Mo$_2$TaNb in Fm$\bar{3}$m, no. 225
functional: optB86b-vdW
DOS within ~0.2 eV of E$_F$: 0.583 states/eV per atom

HfWGe2Si2 in C2, monoclinic
functional: RPBE
DOS within ~0.2 eV of E$_F$: 0.221 states/eV per atom

TiZrN2 in P-6m2
functional: PBE
DOS within ~0.2 eV of E$_F$: 0.599 states/eV per atom
⟨v$_F$⟩: 2.841 10⁵ m/s
spin polarisation of the electronic states near the Fermi level: 24.24 %
largest atomic spin magnetic moment: 0.343 μ_B

TiZrBa$_2$Se$_6$ in P$\bar{3}$m1, no. 164, at a pressure of 4.5 GPa
functional: LAK
DOS within ~0.2 eV of E$_F$: 0.231 states/eV per atom

Pd$_2$Si in P$\bar{6}$2m, no. 189, (0001)-plane biaxial strain: -3%
functional: LDA
DOS within ~0.2 eV of E$_F$: 0.222 states/eV per atom
elastic strain energy: 13.44 meV per atom
avg. in-plane stress (+ = tension): -5.550 GPa

RhCu2Al6 in I4/mmm, at 3 GPa
functional: rev-vdW-DF2
DOS within ~0.2 eV of E$_F$: 0.331 states/eV per atom

tetragonal WSi$_2$ in I4/mmm, no. 139, -2.4% [110] uniaxial strain
functional: LDA+SOC
DOS within ~0.2 eV of E$_F$: 0.096 states/eV per atom

TaWS$_4$ in P$\bar{6}$m2, no. 187, at a pressure of 1.5 GPa
functional: LDA
DOS within ~0.2 eV of E$_F$: 0.392 states/eV per atom

TaPbSe2 in P-6m2
functional: PBE
DOS within ~0.2 eV of E$_F$: 0.442 states/eV per atom
⟨v$_F$⟩: 4.951 10⁵ m/s

CrV in Pm$\bar{3}$m, no. 221
functional: PBEsol
DOS within ~0.2 eV of E$_F$: 0.837 states/eV per atom
⟨v$_F$⟩: 5.004 10⁵ m/s
G$_{Hill}$: 59.96 GPa
E$_{VRH}$: 166.1 GPa
elastic stiffness constant C$_{11}$: 409.2 GPa
elastic stiffness constant C$_{12}$: 156.9 GPa

C$_2$Si$_3$ in R3m, no. 160
functional: PBE
DOS within ~0.2 eV of E$_F$: 0.237 states/eV per atom

ZnCd$_4$O$_5$ in I4/m, no. 87
functional: PBE
remark: doubtful
DOS within ~0.2 eV of E$_F$: 0.036 states/eV per atom

BiSnCa$_4$ in P4mm, no. 99
functional: PBE
DOS within ~0.2 eV of E$_F$: 0.750 states/eV per atom

body-centered cubic Mo, at a pressure of 2 GPa
functional: PBE
DOS within ~0.2 eV of E$_F$: 0.622 states/eV per atom
⟨v$_F$⟩: 7.910 10⁵ m/s

Sn$_2$CGe in Pm, no. 6, at a pressure of 12 GPa
functional: PBEsol
DOS within ~0.2 eV of E$_F$: 0.370 states/eV per atom

AuSn2 in I4/mmm, -3.6% biaxial strain in the (001) plane, other dimensions held
functional: PBEsol
DOS within ~0.2 eV of E$_F$: 0.323 states/eV per atom
⟨v$_F$⟩: 10.38 10⁵ m/s
elastic strain energy: 31.91 meV per atom
avg. in-plane stress (+ = tension): -6.676 GPa

L12 AuAg$_3$
functional: r2SCAN
DOS within ~0.2 eV of E$_F$: 0.288 states/eV per atom

TaNb$_2$TiSi$_4$ in Pmm2, no. 25, +2% [100] uniaxial strain, lateral dimensions fixed
functional: PBEsol
DOS within ~0.2 eV of E$_F$: 0.486 states/eV per atom
elastic strain energy: 4.157 meV per atom
stress along the uniaxial loading direction (positive for tension): 4.324 GPa

RuNiTi2 in P4/mmm, at 6 GPa
functional: PBE
DOS within ~0.2 eV of E$_F$: 1.000 states/eV per atom

W$_3$GeSi$_5$ in Cm, no. 8
functional: PBE
DOS within ~0.2 eV of E$_F$: 0.113 states/eV per atom

NiPdGe$_2$ in P2$_1$/m, no. 11, -2.25% [010] uniaxial strain
functional: LAK
DOS within ~0.2 eV of E$_F$: 0.327 states/eV per atom

eta2-CuAl, starting from the P$\bar{1}$ structure
functional: PBEsol
DOS within ~0.2 eV of E$_F$: 0.216 states/eV per atom

Pb$_5$Sb in R32, no. 155
functional: PBEsol
DOS within ~0.2 eV of E$_F$: 0.482 states/eV per atom

L12 TiPt3 in Pm-3m, -1.2% biaxial strain in the (001) plane
functional: r2SCAN
DOS within ~0.2 eV of E$_F$: 0.354 states/eV per atom
⟨v$_F$⟩: 2.950 10⁵ m/s
elastic strain energy: 5.230 meV per atom
avg. in-plane stress (+ = tension): -4.751 GPa